DFT results

Calculations on Cu3 Ir4 [R3] (pressurized to 5 GPa) with r2SCAN meta-GGA (remark: without LO-TO splitting) yield a highest-frequency Γ mode without LO–TO splitting of 230 cm-1.

Calculations on Hg2 Se3 Te1 Zn2 [Cm] ((001) in-plane biaxial strain of +1.2%) with r2SCAN meta-GGA (remark: without LO-TO splitting) yield a highest-frequency Γ mode without LO–TO splitting of 205 cm-1.